Simulation summary

formula & space group & system & functional & remark & result \\
\hline
rhodium silicide & Pnma & vacancy-mediated Mo diffusion, substitutional on the Rh site, paired with a Rh vacancy, b < a < c setting & PBEsol on r²SCAN geometries & not checked against measurements; an upper bound; activation energies built on it missed their lab check & migration energy along [010] 2.78 eV; in-plane (001) migration barrier, upper bound 2.97 eV; upper bound on the 3D migration barrier 3.65 eV; maximum saddle-point energy of the dopant-moving jumps, with the lowest dopant–vacancy pair as zero 2.95 eV \\
AlEt3 adsorbed on Ge(100)-(2×1), with one OH and one H on each dimer, and every OH on the same side of the row & - & non-dissociative adsorption, θ = 0.78 nm⁻² & HSE06-D3//r²SCAN+rVV10 & not checked against measurements; counts from the monomer, though the vapour can be largely dimers; at best metastable, as a reacted form is lower in r2SCAN+rVV10 & adsorbate binding energy E$_b$ (more negative = stronger binding) -1.69 eV \\